First-principles data

Within DFT (r2SCAN), Zr_{Al} in L12 scandium trialuminide (remark: not checked against measurements) is found to have a relaxation volume of 13.6 Å³, a lower bound over defect orientations of the formation energy change per unit tensile biaxial strain in the (001) plane of -141 meV/%, a largest (most positive or least negative) strain derivative of the formation energy among defect orientations, (001) biaxial tension of -98 meV/%, a minimum ∂E_form/∂ε over orientations, uniaxial tension along [100] with lateral relaxation of -76 meV/% and a strain derivative of the defect formation energy for uniaxial stress along [100] (tensile strain positive), maximum over defect orientations of -41 meV/%.

Within optB88-vdW//rev-vdW-DF2, CH3CH(CH)NC(CH3)NCH(CH3)CH3 adsorbed on Co(0001) (remark: the same calculation in rev-vdW-DF2 missed its lab check) is found to have a formation energy relative to CH4(g), NH3(g) and H2(g) of 6.12 eV.

NO_ads → N_ads + O_ads on the (110) surface of tungsten was studied in rev-vdW-DF2 (remark: not checked against measurements), where its ΔE_rxn (species adsorbed separately) equals -3.39 eV.

Within ωB97M-V/C-PCM//B3LYP-D4 with no outer waters, ligand substitution in water ([In(C6H4O2)(H2O)4]⁺ + C6H4O2²⁻ ⇄ [In(C6H4O2)2(H2O)2]⁻ + 2 H2O) (ligand, in any protonation state: catecholate) (remark: the same calculation in ωB97M-V/SMD missed its lab check) is found to have a log10 of the association constant at 25 °C of 42.4.

Within hybrid DFT (HSE06), Sn_{Ti} in PZT 50/50 (R3m) (Δμ_i = 0 for all elements, relative to the elemental phases) (remark: a hybrid suits this metal reservoir poorly; not checked against measurements) is found to have a midgap formation energy of 4.72 eV, a favoured charge state with the Fermi energy at the middle of the band gap of 0.00 e and an energy of formation for net charge 0 with the electron chemical potential at the VBM of 4.72 eV.

The reaction [CH3O3S]* + MoO2Cl2 → Cl* + [CH3O3S]MoO2Cl* at a full inhibitor layer of methanesulfonic acid (bound by MeSO3H → CH3SO3* + ½ H2; 5.9 per nm²) on clean molybdenum (110) surface (1.54 nm² supercell) was studied in r²SCAN+rVV10 (remark: not checked against measurements; the top may be a constrained point on the way into the layer), where its ΔE‡ relative to the separated reactants equals 0.91 eV and its energy barrier with respect to the adsorbed state equals 1.87 eV.

the gas-phase dissociative electron attachment e⁻ + Al(C5Me5) → Al⁻ + C5Me5 was studied in ωB97M-V//ωB97X-D3(BJ) (remark: not checked against measurements), where its thermochemical threshold at 0 K equals 3.57 eV.

Within r²SCAN on HSE06 geometries, S_{O} in α-quartz silica (charge +1, spin 1/2, about C1 symmetry, nucleus: Si with 3 O at 1.58 to 1.59 Å and 1 S at 2.17 Å, 2.17 Å from the atom with the most spin, mean of 2 alike) is found to have a Voronoi atomic spin population ρ of -0.006 electrons.

Slip by 1/2[1-10] on the (111) plane in indium phosphide (F-43m) (shuffle-set slip, 10×10²⁰ conduction electrons per cubic centimeter) was studied in HSE06 on r²SCAN geometries (remark: not checked against measurements), where its γ_us (normal relaxation only) equals 808 mJ/m².

A C atom (bonded to H and 2 C; one of 2 alike) of intact adsorbed aniline on adsorbate-free Ru(0001) (at a coverage of 0.99/nm²) was studied in RPBE ΔSCF on r²SCAN+rVV10 geometries (remark: its lab check passed, but had no case like this), where its Fermi-referenced C 1s XPS binding energy calibrated to a single measured peak equals 284.63 eV.

Within scalar-relativistic r²SCAN, an isolated Zn⁰–Lu⁰ atom pair (head-on approach along the lowest potential curve found, at the stated c.m. energy) (remark: not checked against measurements) is found to have a r_min at 1000 eV of 0.650 angstrom and a r_min at 3000 eV of 0.4744 angstrom.

the intrinsic stacking fault on the (111) plane of an fcc Cu0.917Pt0.083 random solid solution (without solute segregation) was studied in RPBE on r²SCAN geometries (remark: the same calculation in r2SCAN missed its lab check), where its specific fault energy equals 52.6 mJ/m².

one extra H2O molecule (intact or dissociated into two OH groups) in amorphous In-Ga-Zn-O (In:Ga:Zn = 1:4:1) (at a site beside a void where it rests at charge 0 as two hydroxyls, with O bonded to In at 2.10 Å, In at 2.20 Å, and O bonded to Zn at 1.97 Å, In at 2.16 Å) was studied in DFT (r2SCAN) (remark: a learned potential made the glass; not checked against measurements, and a related check on crystals missed; one site in one model), where its energy difference ΔE (two hydroxyls minus intact molecule) equals -0.41 eV.

Within transition-state theory on r²SCAN-D4//PBE0-D3(BJ), the gas-phase reaction Ru(dmpd)2 + NH3 → Ru(dmpd)(NH2) + Hdmpd (dmpd: 2,4-dimethylpentadienyl) (remark: not checked against measurements; the saddle lies below the separated products; the barrier from the reactants' complex may be much higher) is found to have a log10 of the pseudo-first-order rate constant in s⁻¹ at 100 Pa of co-reactant and 200 °C of -6.6, a log10 of the pseudo-first-order rate constant in s⁻¹ at 100 Pa of co-reactant and 300 °C of -3.6 and a log10 of the pseudo-first-order rate constant in s⁻¹ at 100 Pa of co-reactant and 400 °C of -1.5.

Within DFT (r2SCAN), Hf_{In}-O_{i} in cubic indium oxide (defect charge -1, In site with CN = 6, host d(In–O) = 2.13–2.23 Å) is found to have a Bader charge of one O atom 1.0 Å from the defect center of -1.27 e, a mean QTAIM charge q(O) of 3 atoms 2.1 Å from the centre of the defect of -1.30 e, a Bader charge of one O atom 2.6 Å from the defect center of -1.33 e, a mean QTAIM charge q(In) of 3 atoms 2.8 Å from the centre of the defect of 1.96 e, a Bader charge of one O atom 3.0 Å from the defect center of -1.32 e and a Bader charge of one O atom 3.2 Å from the defect center of -1.28 e.

A Ga atom (bonded to 4 O; 3.41 Å from the defect) at an O vacancy holding one H (charge -1; as H on metal; the missing O was bonded to 4 Zn; nearest metals Zn at 1.9 Å, Zn at 2.1 Å, Zn at 2.1 Å, Zn at 2.8 Å and Zn at 3.0 Å) in amorphous oxide with a metal composition of In:Ga:Zn = 1:1:4 was studied in DFT (r2SCAN) (remark: such values missed their lab check; a learned potential made the glass; it may ionize in a larger cell; metals trap two of the electrons, and in HSE06 such forms are almost never as stable as charge +1), where its ⁷¹Ga quadrupolar coupling constant C_Q equals -14.5 MHz and its EFG asymmetry parameter η equals 0.88.

Within rev-vdW-DF2, the band of the bend of OH bonded to two Hf (mixed with the skeletal bend at OH bonded to two Hf; symmetric Hf-O stretch of OH bonded to two Hf; the 5th highest in wavenumber of 5 such; 2 modes per cell) at the reacting site after the step O-H* + HfBr4 → O-HfBr3* + HBr on hydroxylated monoclinic HfO2(-111) slab carrying 2.3 bridging and 2.3 terminal OH groups per square nanometer (cell area 1.3 nm²) (remark: such values missed their lab check in r2SCAN+rVV10; the product may have lower forms; less sure, as it couples to atoms that were held) is found to have a harmonic vibrational frequency (intensity-weighted average) of 479 cm-1.

gaseous Ir(CO)(N2) (name: carbonyl(dinitrogen)iridium) was studied in ωB97M-V//ωB97X-D3(BJ) (remark: not checked against measurements; unsure, as CCSD(T) disagrees; includes a large, rough spin-orbit shift), where its vertical electron affinity equals 0.81 eV, its adiabatic electron affinity (EA_a) equals 1.07 eV and its E(neutral) − E(anion) at the anion's equilibrium geometry equals 1.59 eV.

Within hybrid DFT (HSE06), an O vacancy holding one H (charge 0; as H on metal; the missing O was bonded to 1 In and 2 Ga; nearest metals In at 1.8 Å, Ga at 1.9 Å, Ga at 2.4 Å, Zn at 2.8 Å and In at 3.0 Å) in amorphous oxide with a metal composition of In:Ga:Zn = 2:3:1 (remark: not checked against measurements; a learned potential made the glass) is found to have an energy of charge state q minus the mean energy of states q−1 and q+1 (q is never stable when positive) of 1.14 eV.

Within ωB97X-D3(BJ), gaseous CdH⁻ (singlet, anion of: cadmium monohydride) is found to have a Cd-H internuclear distance of 1.976 angstrom.

Within LAK on r²SCAN geometries, an O atom (bonded to 1 In, 1 Ga and 2 Zn; 3.61 Å from the defect) at interstitial H (charge -1; as H on metal; nearest metals Zn at 1.7 Å, In at 1.9 Å, Zn at 2.9 Å, In at 2.9 Å and In at 3.4 Å) in amorphous InGaZnO4 of low density (5.53 g/cm³) (remark: such values missed their lab check; a learned potential made the glass; usually not the lowest form at this charge) is found to have a ¹⁷O quadrupole coupling constant (C_Q) of -3.42 MHz.

Within hybrid DFT (HSE06), Gd_{Li} in ferroelectric lithium tantalate (Δμ_i = 0 for all elements, relative to the elemental phases) (remark: the guest's 4f shell is frozen; not checked against measurements) is found to have a midgap formation energy of -3.87 eV, a favoured charge state with the Fermi energy at the middle of the band gap of 2 e and an energy of formation for net charge +2 with the electron chemical potential at the VBM of -9.36 eV.

Within ωB97M-V//ωB97X-D3(BJ), the dissociation of an isolated SnO2 molecule into SnO and O⁻ upon capture of a free electron (remark: not checked against measurements) is found to have a thermochemical threshold at 0 K of 0.81 eV.

Within B2GP-PLYP-D3(BJ)//ωB97X-D3(BJ), the gas-phase dissociative electron attachment e⁻ + GeCl2(OMe) → GeCl(OMe) + Cl⁻ (remark: not checked against measurements) is found to have a thermochemical threshold at 0 K of -1.71 eV.

Within RPBE, the Σ33 [1-10](225) symmetric tilt boundary in NiAl (CsCl structure) (remark: not checked against measurements; a lower structure may exist; may depend on the cell's size) is found to have an interfacial work of separation of 2.90 J m⁻².

Within LAK ΔSCF on r²SCAN geometries, an O atom (neighbours Ga at 1.88 Å (which has 5 O), Ga at 2.10 Å (5 O), In at 2.27 Å (6 O), In at 2.36 Å (4 O); 1.99 Å from the defect) at an O vacancy holding one H (charge -1; as H on metal; the missing O was bonded to 1 In, 1 Ga and 2 Zn; nearest metals Ga at 1.5 Å, Zn at 1.9 Å, Zn at 2.6 Å, In at 2.7 Å and Ga at 3.6 Å) in amorphous oxide with a metal composition of In:Ga:Zn = 1:3:2 (remark: not checked against measurements; a learned potential made the glass; it may ionize in a larger cell; metals trap two of the electrons, and in HSE06 such forms are almost never as stable as charge +1; without the cell's charged background, about 0.2 eV higher per unit of positive charge) is found to have an O 1s XPS binding energy shift vs. the mean over O atoms in the defect-free film of -1.19 eV.

an isolated Rh⁰–Ir⁰ atom pair (head-on approach along the lowest potential curve found, at the stated c.m. energy) was studied in scalar-relativistic Hartree-Fock (remark: not checked against measurements; lacks spin-orbit coupling, which matters here), where its r_min at 3 eV equals 1.977 angstrom, its r_min at 10 eV equals 1.703 angstrom, its r_min at 30 eV equals 1.444 angstrom and its r_min at 100 eV equals 1.185 angstrom.

Within a mean-field microkinetic model on RPBE//rev-vdW-DF2 (worse than guessing on published processes), thermal ALD of IrAl on Al/Ir-terminated IrAl(110) from Ir(Me-amd)(CO)2, then Al(C2H5)3 (doses: 10 Pa for 2 s then 100 Pa for 10 s, with 5 s purges, Me-amd: N,N'-dimethylacetamidinate) (remark: this model missed its lab check; growth from the precursor alone may be false; the precursor already loosens a ligand as it lands; the model has no sink for the precursor's carbon, so any that stays limits growth; no growth of IrAl, with solid C favoured; that may be false, as this functional puts deposition too far uphill) is found to have a net GPC (Al, 400 °C) of 0.00 atoms/nm² and a net GPC (Ir, 400 °C) of 0.00 atoms/nm².

F substituting for O in an orthorhombic Hf0.5Zr0.5O2 stack between TiN(111) electrodes with 5.6 nm⁻² excess O (in o-Hf0.5Zr0.5O2, 3.8 Å from the electrode surface plane at interface 1, 2 Hf + 1 Zr site coordination, areal density 6.3×10¹³ cm⁻²) was studied in DFT (r2SCAN) (remark: one site in one model; not checked against measurements), where its E_f at the electrode's E_F (F2 and O2 molecule references) equals 1.13 eV.

Within ωB97M-V//ωB97X-D3(BJ), the gas-phase dissociative ionization e⁻ + SiCl2(OH)2 → SiCl(OH)2⁺ + Cl + 2 e⁻ (remark: not checked against measurements) is found to have a thermochemical threshold at 0 K of 12.02 eV.

a shorted capacitor of tetragonal (P4mm) BaTiO3 (001) between Ru-ended RuAl(001) electrodes (16 cation planes thick, ending in TiO2 below and BaO above, CsCl-type RuAl strained to fit the film, abrupt single-domain model, polarized toward the top interface) was studied in r²SCAN+rVV10 (remark: not checked against measurements; the electrode is strained by up to 5.9%; carriers spilled into the film in r2SCAN+rVV10, so barriers and fields reflect a pinned band edge, not the interface), where its zero-field polarization P_z of the local structure in the middle of the film equals 22.0 μC/cm2 and its electric flux density at the center of the film equals 20.8 μC/cm2.

Within transition-state theory on optB88-vdW//r²SCAN+rVV10, the reaction N-[C3H7Cl2Si]* + Ru(EtCp)2 → N-Ru(EtCp)* + [C3H7Cl2Si]EtCp (Ru(EtCp)2 = bis(ethylcyclopentadienyl)ruthenium) at a full inhibitor layer of trichloro(propyl)silane (bound by Si(nPr)Cl3 + H* → SiC3H7Cl2* + HCl; 2.6 per nm²) on NH2/NH-terminated amorphous Si3N4 (4.3 NH2/nm², 4.3 NH/nm²) (A = 1.16 nm², P = 10 Pa) (remark: not checked against measurements; from a constrained structure, not a true saddle; its edge-sharing tetrahedra may be unusually reactive; one patch of a glass that a learned potential made; the slab has a lower form; with estimated vibrations) is found to have a log10(k/s⁻¹) from the adsorbed state at 250 °C of -46.2.